1. Bi2Te2S, sheet, +2.4% uniaxial strain along a shortest lattice vector: HSE06 theoretical band gap 1.4 eV
2. Au2CuIn3Sn6 (space group P3m1), +0.8% biaxial strain in the (0001) plane: PBE+D3 theoretical band gap 0.0 eV